DFT results

amorphous In-Ga oxide (In:Ga = 1:5), Ga atom (bonded to 4 O; 3.06 Å from the defect) at interstitial H (charge +1; as a hydroxyl; nearest metals Ga at 2.4 Å, Ga at 2.5 Å, Ga at 2.9 Å, In at 3.0 Å and Ga at 3.1 Å)
functional: HSE06 on r2SCAN geometries
remark: such values missed their lab check; a learned potential made the glass; includes a lasting rearrangement of the glass
C_Q (e²qQ/h) of ⁷¹Ga: -20.7 MHz

amorphous Ga2O3, Ga atom (bonded to 4 O at 1.83 to 1.85 Å), no defects, quench #8
functional: LAK on r2SCAN geometries
remark: such values missed their lab check; a learned potential made the glass
C_Q (e²qQ/h) of ⁷¹Ga: 14.7 MHz

amorphous ternary oxide containing indium and gallium in a mole ratio of 1 to 2, Ga atom (bonded to 5 O at 1.85 to 2.08 Å), no defects, quench #4
functional: r2SCAN with semicore states
remark: such values missed their lab check; a learned potential made the glass
C_Q (e²qQ/h) of ⁷¹Ga: -12.6 MHz

amorphous multicomponent oxide with In, Ga and Zn cations in a mole ratio of 1:3:6, Ga atom (bonded to 4 O; 3.78 Å from the defect) at an O vacancy with one H 2.9 Å away (charge -1; as H on metal; the missing O was bonded to 1 Ga and 2 Zn; the metals nearest to the vacant site are Ga at 1.5 Å, Zn at 1.7 Å, Zn at 1.8 Å, Zn at 2.7 Å and Ga at 3.3 Å)
functional: LAK on r2SCAN geometries
remark: such values missed their lab check; a learned potential made the glass; metals trap two of the electrons, and in HSE06 such forms are almost never as stable as charge +1
C_Q (e²qQ/h) of ⁷¹Ga: -7.8 MHz

amorphous ternary oxide containing gallium and zinc in a mole ratio of 1 to 1, Ga atom (bonded to 4 O; 3.74 Å from the defect) at an O vacancy holding two H (charge 0; as two H on metals; the missing O was bonded to 1 Ga and 2 Zn; nearest metals Ga at 1.8 Å, Zn at 2.0 Å, Zn at 2.1 Å, Zn at 2.8 Å and Zn at 3.7 Å)
functional: LAK on r2SCAN geometries
remark: such values missed their lab check; a learned potential made the glass
C_Q (e²qQ/h) of ⁷¹Ga: 13.8 MHz

amorphous multicomponent oxide with In, Ga and Zn cations in a mole ratio of 1:1:4, Ga atom (bonded to 5 O at 1.82 to 2.10 Å), no defects, quench #6
functional: LAK on r2SCAN geometries
remark: such values missed their lab check; a learned potential made the glass
C_Q (e²qQ/h) of ⁷¹Ga: -22.7 MHz

amorphous multicomponent oxide with In, Ga and Zn cations in a mole ratio of 1:4:1, Ga atom (bonded to 5 O; to 4 O without the defect; 2.94 Å from the defect) at an O vacancy (charge +2; the missing O was bonded to 3 Ga; nearest metals Ga at 2.4 Å, Ga at 2.8 Å, Ga at 2.9 Å, Ga at 3.2 Å and Ga at 3.3 Å)
functional: HSE06 on r2SCAN geometries
remark: such values missed their lab check; a learned potential made the glass; includes a lasting rearrangement of the glass
C_Q (e²qQ/h) of ⁷¹Ga: -33.5 MHz

amorphous Ga-Zn oxide (Ga:Zn = 5:1), Ga atom (bonded to 4 O; 3.37 Å from the defect) at interstitial H (charge -1; as H on metal; nearest metals Ga at 1.5 Å, Ga at 2.5 Å, Ga at 2.8 Å, Ga at 2.9 Å and Ga at 2.9 Å)
functional: HSE06 on r2SCAN geometries
remark: such values missed their lab check; a learned potential made the glass; usually not the lowest form at this charge; includes a lasting rearrangement of the glass
C_Q (e²qQ/h) of ⁷¹Ga: 20.4 MHz

amorphous ternary oxide containing gallium and zinc in a mole ratio of 2 to 1, Ga atom (bonded to 4 O; 3.90 Å from the defect) at interstitial H (charge +1; as a hydroxyl; nearest metals Ga at 2.4 Å, Zn at 2.5 Å, Zn at 2.6 Å, Ga at 2.8 Å and Ga at 3.1 Å)
functional: DFT (r2SCAN)
remark: such values missed their lab check; a learned potential made the glass
C_Q (e²qQ/h) of ⁷¹Ga: -12.2 MHz
EFG asymmetry parameter η: 0.57

amorphous multicomponent oxide with In, Ga and Zn cations in a mole ratio of 2:1:2, Ga atom (bonded to 4 O; 3.90 Å from the defect) at interstitial H (charge +1; as a hydroxyl; nearest metals In at 2.6 Å, Zn at 2.7 Å, In at 2.7 Å, Ga at 2.7 Å and In at 3.0 Å)
functional: LAK on r2SCAN geometries
remark: such values missed their lab check; a learned potential made the glass
C_Q (e²qQ/h) of ⁷¹Ga: 14.6 MHz

amorphous multicomponent oxide with In, Ga and Zn cations in a mole ratio of 2:1:1, Ga atom (bonded to 4 O; 3.77 Å from the defect) at an O vacancy holding two H (charge 0; as two H on metals; the missing O was bonded to 1 In, 2 Ga and 1 Zn; nearest metals Ga at 1.7 Å, Zn at 1.8 Å, In at 2.2 Å, Ga at 3.1 Å and In at 3.7 Å)
functional: DFT (r2SCAN)
remark: such values missed their lab check; a learned potential made the glass
C_Q (e²qQ/h) of ⁷¹Ga: 15.9 MHz
EFG asymmetry parameter η: 0.62

amorphous multicomponent oxide with In, Ga and Zn cations in a mole ratio of 2:3:1, Ga atom (bonded to 5 O; 2.46 Å from the defect) at interstitial H (charge +1; as a hydroxyl; nearest metals Ga at 2.4 Å, Ga at 2.5 Å, Ga at 3.2 Å, Ga at 3.2 Å and In at 3.5 Å)
functional: HSE06 on r2SCAN geometries
remark: such values missed their lab check; a learned potential made the glass; includes a lasting rearrangement of the glass; the sign means little, as η is near 1
C_Q (e²qQ/h) of ⁷¹Ga: -16.4 MHz

amorphous multicomponent oxide with In, Ga and Zn cations in a mole ratio of 3:2:1, Ga atom (bonded to 4 O; 3.85 Å from the defect) at interstitial H (charge -1; as H on metal; nearest metals In at 1.8 Å, In at 1.9 Å, In at 2.7 Å, In at 3.0 Å and Zn at 3.2 Å)
functional: DFT (r2SCAN)
remark: such values missed their lab check; a learned potential made the glass; usually not the lowest form at this charge
C_Q (e²qQ/h) of ⁷¹Ga: 12.4 MHz
EFG asymmetry parameter η: 0.30

amorphous ternary oxide containing indium and gallium in a mole ratio of 1 to 1, Ga atom (with a share of the trapped electrons; neighbours O at 1.90, 1.90, 2.02 and 2.18 Å; nearest metal In at 2.65 Å; 1.71 Å from the defect) at an O vacancy with one H 3.3 Å away (charge -1; as H on metal; the missing O was bonded to 1 In and 2 Ga; the metals nearest to the vacant site are In at 1.5 Å, Ga at 1.7 Å, Ga at 2.7 Å, Ga at 3.5 Å and In at 3.7 Å)
functional: DFT (r2SCAN)
remark: such values missed their lab check; a learned potential made the glass; metals trap two of the electrons, and in HSE06 such forms are almost never as stable as charge +1
C_Q (e²qQ/h) of ⁷¹Ga: 12.2 MHz
EFG asymmetry parameter η: 0.40

amorphous In-Ga-Zn oxide (In:Ga:Zn = 1:1:2), Ga atom (bonded to 4 O; 3.96 Å from the defect) at an O vacancy (charge +2; the missing O was bonded to 4 Zn; nearest metals Zn at 2.2 Å, Zn at 2.5 Å, Zn at 2.6 Å, Ga at 3.3 Å and Ga at 3.6 Å)
functional: LAK on r2SCAN geometries
remark: such values missed their lab check; a learned potential made the glass
C_Q (e²qQ/h) of ⁷¹Ga: 16.5 MHz

amorphous In-Ga-Zn oxide (In:Ga:Zn = 1:2:1), Ga atom (bonded to 4 O; to 5 O without the defect; 2.60 Å from the defect) at an O vacancy (charge +2; the missing O was bonded to 2 Ga and 1 Zn; nearest metals Ga at 1.9 Å, Zn at 2.3 Å, Ga at 2.6 Å, Zn at 3.2 Å and Zn at 3.2 Å)
functional: LAK on r2SCAN geometries
remark: such values missed their lab check; a learned potential made the glass; the sign means little, as η is near 1
C_Q (e²qQ/h) of ⁷¹Ga: 21.0 MHz